Calculated properties

AgPbBr2Cl (space group Pm) / PBEsol / highest zone-centre vibration of the computed cell: 176.3 cm⁻¹ / energy of mixing from AgPbBr3 and AgPbCl3 in the Pm structure: 2.722 meV/atom
Sn3SiO8 (space group C2) / PBEsol / highest zone-centre vibration of the computed cell: 948.3 cm⁻¹ / energy of mixing from SnO2 and SiO2 in the I-4 structure: 7.853 meV/atom
Sc3AlN4 (space group Amm2) / PBEsol / highest zone-centre vibration of the computed cell: 710.4 cm⁻¹
GaSiTe (space group C2/m) / rVV10 / highest zone-centre vibration of the computed cell: 434.9 cm⁻¹
InGaB2Sb4 (space group Amm2) / r2SCAN / highest zone-centre vibration of the computed cell: 512.9 cm⁻¹
In3AlN2P2 (space group Amm2) / PBEsol / highest zone-centre vibration of the computed cell: 488.5 cm⁻¹
Rb2Zn2OSe2 (space group C2/m) / HSE06 / highest zone-centre vibration of the computed cell: 650.1 cm⁻¹
wurtzite ZnTe / r2SCAN / highest zone-centre vibration of the computed cell: 179.0 cm⁻¹
Ga3AlInBi3Sb2 (space group P1) / PBEsol / highest zone-centre vibration of the computed cell: 287.0 cm⁻¹ / energy of mixing from Ga3Al2Bi3Sb2 and Ga3In2Bi3Sb2 in the C2 structure: 0.724 meV/atom
RbGeH3 (space group P21/m) / HSE06 / highest zone-centre vibration of the computed cell: 1792 cm⁻¹
GdCo3Pt2 (space group P6/mmm) / MACE-MPA-0 (machine-learned potential) / highest zone-centre vibration of the computed cell: 239.5 cm⁻¹
Ba3Pb2SnS6 (space group C2) / HSE06 / highest zone-centre vibration of the computed cell: 239.6 cm⁻¹ / energy of mixing from Ba5SnS6 and Pb5SnS6 in the C2/m structure: -0.883 meV/atom